Compound	Symmetry	Theory	Bulk modulus B0 [GPa]
Ce3VO6	R-3	r2SCAN+U	117